Crystal	Symmetry	Method	Alloy formation enthalpy from the P2/m parent compounds Na4AuBr2Cl and Na4AuI2Cl [meV atom⁻¹]
Na4AuIBrCl	P2/m, no. 10	LDA	-2.848